DFT results

crystal & space group & system & theory & remark & work function φ [eV] \\
\hline
Pd3 Ti2 & #63 & (001) facet, d_slab = 4.6 Å & rev-vdW-DF2 & - & 4.4 \\
C3 Pb1 Si3 Sn1 & - & 2D form & PW91 & doubtful & 4.6 \\
Mg4 Pd1 Zn1 & #12 & (100) facet, d_slab = 10.1 Å & DFT-PBE & - & 3.4 \\
Al1 Ru1 & #198 & (001) facet, d_slab = 9.5 Å & DFT-PBEsol & - & 4.7 \\
delta-TiH2 & - & (110) facet, d_slab = 14.1 Å & DFT (LDA) & - & 3.5 \\
Au1 Ca3 & #62 & (100) facet, d_slab = 11.7 Å & rev-vdW-DF2 & - & 3.0 \\
Pb1 Sr1 & #63 & (010) facet, d_slab = 6.2 Å & DFT-PBE & - & 2.3 \\
Ni & - & (0001) film, about 10 Å thick, with Au for the outermost Ni & vdW-DF2 & - & 5.0 \\
Fe1 Ni1 & #187 & (11-20) facet, d_slab = 7.6 Å & DFT-PBE & - & 4.2 \\
Co2PdNi & Pmmm & (110) surface, 6.2 Å film & DFT-PBEsol & - & 5.1 \\
ordered Ga0.5Al0.5Sb & #8 & (010) facet, d_slab = 11.2 Å & DFT (LDA) & - & 4.4 \\
Cu1 Ni2 Sn1 & #40 & (100) facet, d_slab = 4.2 Å & DFT-PBE & - & 4.4 \\